Computed values

compound  space group  system  method  calculated bandgap [eV]  experimental value
Ge2HfZrO6  R3m, #160  at 6 GPa  HSE06@PBE  4.8  -
CdIn2Se4  C2, #5  -  PBE+D3(BJ)  1.0  CdIn2Se4 (phase not stated): band gap 1.55 eV (298 K)